formula; system; method; remark; result
free-standing (1̄11) slab of monoclinic (P21/c) HfO₂ with 6 cation layers; bare, doped with 1 N for O and 1 F for O per 44 Å² cell, dopants in the second cation layer; one-shot HSE06 on r2SCAN+rVV10 orbitals and geometries; "not checked against measurements; the k-mesh can miss a band edge"; "ionisation energy (face near the dopants) 7.69 eV; ionisation energy (far face) 7.60 eV; electron affinity (face near the dopants) 2.28 eV; electron affinity (far face) 2.19 eV; calculated band gap (counting any surface states) 5.41 eV"
substrate-free ZrO₂ film with a thickness of 8 cation layers, cut parallel to the (011) plane of the polar Pca21 crystal; polar c axis, coverage of 3 HF per 38 Å² on each face; one-shot HSE06 on r2SCAN+rVV10 orbitals and geometries; "not checked against measurements; sensitive to the arrangement of H; the k-mesh can miss a band edge"; "ionisation energy (polarization's positive face) 7.21 eV; ionisation energy (polarization's negative face) 8.57 eV; electron affinity (polarization's positive face) 2.64 eV; electron affinity (polarization's negative face) 4.00 eV; calculated band gap (counting any surface states) 4.57 eV"
substrate-free Hf₀.₅Zr₀.₅O₂ film with a thickness of 5 cation layers, cut parallel to the (110) plane of the polar Pca21 crystal; polarization along the c axis, alternating Hf/Zr layers, bare surfaces; HSE06 on r2SCAN+rVV10 geometries; "this method missed its lab check; the k-mesh can miss a band edge"; "ionisation energy (from the bulk band edge, face with the higher vacuum level) 7.12 eV; ionisation energy (from the bulk band edge, face with the lower vacuum level) 6.84 eV"
unsupported 6-cation-layer slab model of the brookite TiO₂ (001) surface; indices based on a 9.2 × 5.4 × 5.1 Å unit cell, +2% in-plane biaxial strain, no adsorbates; r2SCAN+rVV10; "not checked against measurements; the k-mesh can miss a band edge"; "ionisation energy (mean of both faces) 7.55 eV; electron affinity (mean of both faces) 4.70 eV; calculated band gap (counting any surface states) 2.85 eV"